Simulation summary

1. 4H-SiC, defect pair of the Si vacancy and vanadium replacing Si, 4H polytype, charge -2, spin 1/2, on the hexagonal site of Si and the quasi-cubic site of Si, about C1 symmetry, nucleus: C with 3 Si at 1.79 to 1.81 Å, 3.31 Å from the atom with the most spin: PBEsol on HSE06 geometries (remark: the ground state is unsure) ¹³C Fermi contact term a 61.6 MHz, axial component b of the carbon-13 hyperfine tensor (A∥ = a + 2b) 21.9 MHz, N↑ − N↓ in the atom's Voronoi cell 0.250 electrons